Simulation summary

K2AgPS4 (space group P-1) was studied in r2SCAN+rVV10, where its K 3p PDOS per atom integrated over occupied states equals 6.0, its barycentre of the filled part of the K 3p band referenced to the valence band edge Ev equals -13.31 eV, its Ag 4d PDOS per atom integrated over occupied states equals 9.8, its barycentre of the filled part of the Ag 4d band referenced to the valence band edge Ev equals -3.00 eV, its P 3p PDOS per atom integrated over occupied states equals 2.8 and its S 3p PDOS per atom integrated over occupied states equals 4.8.
W2AlB (space group P63/mmc) was studied in r2SCAN, where its Fermi-level DOS including spin-orbit effects equals 0.47 per eV per atom and its atomization energy per atom with SOC equals 6.37 eV per atom.